Simulation summary

| formula | symmetry | theory | remark | result | lab value |
|---|---|---|---|---|---|
| TiMnIrGe | F-43m | DFT-HSE06 | - | computed band-gap energy 1.25 eV | - |
| ScCu4Au | #216 | DFT-r2SCAN | - | interband contribution to ε_2 at 3 eV 11; interband contribution to ε_2 at 5 eV 7.6 | - |
| Cu2CdGeTeS3 | #8 | GW (G₀W₀@r2SCAN) | - | QP weight at the VBM 0.69; spectral weight of the quasiparticle peak at the CBM 0.75 | - |
| La2In5Ga | #38 | DFT-r2SCAN | - | 5d-projected local density of states at the Fermi level per eV per lanthanum atom 0.47; 4f-projected local density of states at the Fermi level per eV per lanthanum atom 0.094; 5s-projected local density of states at the Fermi level per eV per indium atom 0.031; 5p-projected local density of states at the Fermi level per eV per indium atom 0.22; 4s-projected local density of states at the Fermi level per eV per gallium atom 0.032; 4p-projected local density of states at the Fermi level per eV per gallium atom 0.22 | - |
| MgHfZr2C | P4/mmm | DFT-r2SCAN | - | ρλ along the worst axis 17.2 ×10⁻¹⁶ Ω m² | - |
| Na2W2O7 | #64 | DFT-r2SCAN | - | E_f -2.34 eV per atom | formation enthalpy -2401 kJ/mol |
| La3Ti2O7 | #69 | r2SCAN+U | metallic, and in good metals electrons carry most of the heat | B/G 3.74; speed of longitudinal sound waves 5.91 km s⁻¹; transverse sound velocity 2.63 km s⁻¹; v_m 2.96 km s⁻¹; Debye temp. 372 K; theoretical minimum κ_L 1.1 W/m·K | - |
| Sr2CaSb2 | #164 | r2SCAN+rVV10 | - | volume per atom 36.3 A^3/atom | - |
| Tm5Pt4 | Pnma | DFT-r2SCAN | 4f levels left out | computed band-gap energy 0.00 eV | - |
| V2MoAu | P4/mmm | DFT-r2SCAN | - | fractional change in magnetic moment per fractional change in volume 2.76; B 186 GPa | - |
| SrMg2Ga6 | #71 | DFT-r2SCAN | - | bulk modulus B_0 55 GPa | - |
| Li4FeIrO6 | C2 | r2SCAN+U shifted to the HSE06 gap | - | RI at 589 nm (along b) 0.13; index of refraction at 9° to the a-axis for a wavelength of 589 nm 0.75; n (λ = 589 nm, E nearly ⊥ ab) 2.37 | - |
| α-Al2O3 | #167 | DFT-r2SCAN | - | effective mass of electrons 0.40 m₀ | - |
| Pd5Ag4 | I4/mmm | DFT-r2SCAN | metallic, and in good metals electrons carry most of the heat | B/G 3.11; speed of longitudinal sound waves 4.29 km s⁻¹; transverse sound velocity 2.04 km s⁻¹; v_m 2.29 km s⁻¹; Debye temp. 272 K; theoretical minimum κ_L 0.74 W/m·K | - |
| SrBi | C2/m | r2SCAN+rVV10 | - | E_f -0.95 eV per atom | - |
| La3Co4Ga2 | C2/m | DFT-r2SCAN | - | 46 component of the elastic stiffness tensor in Voigt notation 6.2 GPa | - |
| CrMnIr6 | #123 | DFT-r2SCAN | - | fractional change in magnetic moment per fractional change in volume 1.87; B 305 GPa | - |
| NbPt9Cu2 | #123 | DFT-r2SCAN | - | volume per atom 14.8 A^3/atom | - |
| VCo2B4 | #71 | DFT-r2SCAN | - | ⟨V_Bader⟩(V) 7.7 Å^3; ⟨V_Bader⟩(Co) 9.0 Å^3; ⟨V_Bader⟩(B) 7.0 Å^3 | - |
| Pd4In3Ga | #146 | DFT-r2SCAN | - | energy width ΔE of the hyperbolic window 0.00 eV; average interband ε₂ between 800 and 2500 nm 31 | - |
| Ca2MnTaO6 | #2 | r2SCAN+U | - | per-atom electron population of the occupied Mn(3d) states 4.9; centre of gravity of the occupied Mn 3d states with respect to the top of the valence band -3.69 eV; per-atom electron population of the occupied Ta(5d) states 2.4; centre of gravity of the occupied Ta 5d states with respect to the top of the valence band -4.51 eV; per-atom electron population of the occupied O(2p) states 5.1; centre of gravity of the occupied O 2p states with respect to the top of the valence band -3.06 eV | - |
| La4Bi2SbTe | P2/m | r2SCAN+rVV10 | - | average partial charge on lanthanum by Bader partitioning 1.56 e; average partial charge on bismuth by Bader partitioning -1.59 e; average partial charge on antimony by Bader partitioning -1.67 e; average partial charge on tellurium by Bader partitioning -1.38 e | - |
| anticotunnite Li2S | - | DFT-r2SCAN | - | principal component of the electric field gradient at the sulfur site 0.43 ×10²¹ V/m²; sulfur electric field gradient (EFG) asymmetry parameter 0.47; absolute value of eQV_zz/h at the sulfur nucleus 0.726 MHz; highest nuclear quadrupole resonance frequency of sulfur 0.376 MHz | - |
| La2NiRh3Sb4 | P-4m2 | DFT-r2SCAN | - | interband contribution to ε_2 at 0.5 eV 59; interband contribution to ε_2 at 0.75 eV 32; interband contribution to ε_2 at 1 eV 24; interband contribution to ε_2 at 1.25 eV 19; interband contribution to ε_2 at 1.5 eV 14; interband contribution to ε_2 at 2 eV 13 | - |
| La5CoIn | #123 | DFT-r2SCAN | - | ρλ along the worst axis 27.5 ×10⁻¹⁶ Ω m² | - |
| Y8GeAs3Te4 | #166 | r2SCAN+rVV10 | - | interband contribution to ε_2 at 0.5 eV 1.3; interband contribution to ε_2 at 0.75 eV 0.97; interband contribution to ε_2 at 1 eV 0.83; interband contribution to ε_2 at 1.25 eV 3.9; interband contribution to ε_2 at 1.5 eV 3.4; interband contribution to ε_2 at 2 eV 6.3 | - |
| Cs2PuBr2Cl4 | #139 | r2SCAN+rVV10 | - | effective mass of electrons 33.00 m₀ | - |
| Pt2O3 | #65 | DFT-r2SCAN | - | CIE L* 69; CIELAB a* 2; colour coordinate b* 11; C* value in CIELAB color space 11 | - |
| Na4Pu3HfTe8 | R-3m | DFT-HSE06 | - | computed band-gap energy 0.00 eV | - |
| Ba3MgSb2O9 | #164 | DFT-r2SCAN | - | absolute value of eQV_zz/h at the antimony nucleus 70.9 MHz; highest nuclear quadrupole resonance frequency of antimony 21.3 MHz | - |
| Y2ZrPd3Al3 | #38 | DFT-r2SCAN | - | principal component of the electric field gradient at the yttrium site 2.52 ×10²¹ V/m²; yttrium electric field gradient (EFG) asymmetry parameter 0.13; principal component of the electric field gradient at the zirconium site -2.62 ×10²¹ V/m²; zirconium electric field gradient (EFG) asymmetry parameter 0.73; absolute value of eQV_zz/h at the zirconium nucleus 11.1 MHz; highest nuclear quadrupole resonance frequency of zirconium 3.08 MHz | - |
| C12H14O6 | C2221 | r2SCAN+rVV10 | - | volume per atom 8.7 A^3/atom | - |